Simulation summary

gas-phase DEA reaction CF3OH + e⁻ → CF3O⁻ + H, parent molecule: trifluoromethanol; ωB97M-V//ωB97X-D3(BJ) (remark: not checked against measurements); thermochemical threshold energy at 0 K 0.56 eV
gas-phase dissociative electron attachment e⁻ + Ta(NEt2) → Ta + NEt2⁻; PBE0-D3(BJ)//ωB97X-D3(BJ) (remark: not checked against measurements; an atom's spin-orbit lowering may be too small); thermochemical threshold energy at 0 K 2.95 eV
gas-phase DEA reaction OsOCl4 + e⁻ → OsCl4⁻ + O; B2GP-PLYP-D3(BJ)//ωB97X-D3(BJ) (remark: not checked against measurements); thermochemical threshold energy at 0 K 1.14 eV
gas-phase dissociative electron attachment e⁻ + Zr(MeCp)Me → ZrMe + MeCp⁻; ωB97M-V//ωB97X-D3(BJ) (remark: not checked against measurements; a ground state's spin is unsure); thermochemical threshold energy at 0 K 2.83 eV
gas-phase DEA reaction TaCl2(NH2) + e⁻ → TaCl(NH2)⁻ + Cl; PBE0-D3(BJ)//ωB97X-D3(BJ) (remark: not checked against measurements; a ground state's spin is unsure); thermochemical threshold energy at 0 K 4.13 eV
the gas-phase dissociative electron attachment e⁻ + TiF3Cl → TiF3⁻ + Cl; CCSD(T)//ωB97X-D3(BJ) (remark: not checked against measurements; some of this molecule's thresholds have a large triples correction; spin-contaminated); thermochemical threshold energy at 0 K 3.09 eV
gas-phase dissociative ionization e⁻ + SiH3(nBu) → SiH3 + nBu⁺ (rearranged) + 2 e⁻; CCSD(T)//ωB97X-D3(BJ) (remark: not checked against measurements); thermochemical threshold energy at 0 K 10.74 eV
the gas-phase dissociative electron attachment e⁻ + ZrClBr3 → ZrBr3⁻ + Cl; r2SCAN-D4//ωB97X-D3(BJ) (remark: not checked against measurements; a ground state's spin is unsure); thermochemical threshold energy at 0 K 3.45 eV
ionizing collision of an electron with a free SnF3(NH2) molecule producing SnF2(NH2) + F⁺ + 2e; PBE0-D3(BJ)//ωB97X-D3(BJ) (remark: not checked against measurements); thermochemical threshold energy at 0 K 21.90 eV
gas-phase dissociative ionization e⁻ + B(allyl)Cl2 → BCl2⁺ + allyl + 2 e⁻; CCSD(T)//ωB97X-D3(BJ) (remark: not checked against measurements); thermochemical threshold energy at 0 K 11.16 eV
gas-phase dissociative ionization e⁻ + AlMe3(AsH3) → AlMe2(AsH3)⁺ + CH3 + 2 e⁻; B2GP-PLYP-D3(BJ)//ωB97X-D3(BJ) (remark: not checked against measurements); thermochemical threshold energy at 0 K 8.72 eV
gas-phase dissociative ionization e⁻ + CH2=C=O → CH2C + O⁺ + 2 e⁻, parent molecule: ketene; PBE0-D3(BJ)//ωB97X-D3(BJ); thermochemical threshold energy at 0 K 21.32 eV
gas-phase electron–SiFCl3 collision process yielding the SiFCl2⁺ fragment ion, a neutral Cl atom and 2 free electrons; r2SCAN-D4//ωB97X-D3(BJ) (remark: not checked against measurements); thermochemical threshold energy at 0 K 12.96 eV
the gas-phase dissociative electron attachment e⁻ + RuOF → RuF⁻ + O; B2GP-PLYP-D3(BJ)//ωB97X-D3(BJ) (remark: not checked against measurements; a ground state's spin is unsure; spin-contaminated); thermochemical threshold energy at 0 K 4.03 eV
gas-phase ion-pair formation e⁻ + CuH(dmap) → Cu(dmap)⁺ + H⁻ + e⁻, dmap: 1-dimethylamino-2-propoxo; r2SCAN-D4//ωB97X-D3(BJ) (remark: not checked against measurements); thermochemical threshold energy at 0 K 8.65 eV
gas-phase dipolar dissociation e⁻ + N2H2 → NH⁺ + NH⁻ + e⁻, parent molecule: diazene; CCSD(T)//ωB97X-D3(BJ) (remark: not checked against measurements; a ground state's spin is unsure; spin-contaminated); thermochemical threshold energy at 0 K 18.35 eV
gas-phase dissociative electron attachment e⁻ + GeCl3(OEt) → GeCl2(OEt) + Cl⁻; r2SCAN-D4//ωB97X-D3(BJ) (remark: not checked against measurements); thermochemical threshold energy at 0 K 0.21 eV
gas-phase dissociative electron attachment e⁻ + GaH2(OiPr) → GaH(OiPr)⁻ + H; CCSD(T)//ωB97X-D3(BJ) (remark: not checked against measurements); thermochemical threshold energy at 0 K 1.80 eV
W(CO)2⁺ + N2 + 2e⁻ channel in electron ionization of gas-phase W(CO)2(N2); ωB97M-V//ωB97X-D3(BJ) (remark: not checked against measurements; unsure, as CCSD(T) disagrees; a ground state's spin is unsure); thermochemical threshold energy at 0 K 8.27 eV
reaction CF3CF=CHF(g) + e⁻ → CHFCFCF2⁻(g) + F(g), parent molecule: (Z)-1,2,3,3,3-pentafluoropropene; PBE0-D3(BJ)//ωB97X-D3(BJ) (remark: not checked against measurements); thermochemical threshold energy at 0 K 3.70 eV
gas-phase dissociative electron attachment e⁻ + FeCp(SiH3)(CO)2 → FeCp(CO)2 + SiH3⁻; r2SCAN-D4//ωB97X-D3(BJ) (remark: not checked against measurements; the double hybrid and the other functionals disagree); thermochemical threshold energy at 0 K 1.24 eV
gas-phase dissociative ionization e⁻ + InH(NMe3) → In(NMe3)⁺ + H + 2 e⁻; CCSD(T)//ωB97X-D3(BJ) (remark: not checked against measurements); thermochemical threshold energy at 0 K 7.34 eV
dissociative (e,2e) reaction of gas-phase LuO yielding Lu⁺ and atomic O; PBE0-D3(BJ)//ωB97X-D3(BJ) (remark: not checked against measurements); thermochemical threshold energy at 0 K 12.26 eV
gas-phase electron–CHF2CN collision process yielding the CF2CN⁺ fragment ion, a neutral H atom and 2 free electrons, parent molecule: difluoroacetonitrile; PBE0-D3(BJ)//ωB97X-D3(BJ); thermochemical threshold energy at 0 K 13.43 eV
gas-phase ion-pair formation e⁻ + GaMe2(O2CH) → GaMe(O2CH)⁺ + CH3⁻ + e⁻; B2GP-PLYP-D3(BJ)//ωB97X-D3(BJ) (remark: not checked against measurements); thermochemical threshold energy at 0 K 10.00 eV
gas-phase ion-pair formation e⁻ + BH2(SiMe3) → BH2⁻ + SiMe3⁺ + e⁻; CCSD(T)//ωB97X-D3(BJ) (remark: not checked against measurements; a ground state's spin is unsure); thermochemical threshold energy at 0 K 9.72 eV
gas-phase reaction e + GeH(NH2)2 → NH2⁺ + GeH(NH2) + 2e; r2SCAN-D4//ωB97X-D3(BJ) (remark: not checked against measurements); thermochemical threshold energy at 0 K 12.97 eV
ionizing collision of an electron with a free FeS2 molecule producing FeS + S⁺ + 2e; PBE0-D3(BJ)//ωB97X-D3(BJ) (remark: not checked against measurements; a ground state's spin is unsure); thermochemical threshold energy at 0 K 13.27 eV
gas-phase DEA reaction TaO(NH2)3 + e⁻ → Ta(NH2)3⁻ + O; PBE0-D3(BJ)//ωB97X-D3(BJ) (remark: not checked against measurements); thermochemical threshold energy at 0 K 8.30 eV
the gas-phase dissociative electron attachment e⁻ + HfCp2 → HfCp⁻ + Cp; PBE0-D3(BJ)//ωB97X-D3(BJ) (remark: not checked against measurements; a ground state's spin is unsure); thermochemical threshold energy at 0 K 4.15 eV
gas-phase dissociative ionization e⁻ + InMe2(iBu) → InMe2 + iBu⁺ (rearranged) + 2 e⁻; PBE0-D3(BJ)//ωB97X-D3(BJ) (remark: not checked against measurements); thermochemical threshold energy at 0 K 8.89 eV
ionizing collision of an electron with a free CF2I molecule producing CF2 + I⁺ + 2e; CCSD(T)//ωB97X-D3(BJ) (remark: not checked against measurements); thermochemical threshold energy at 0 K 10.93 eV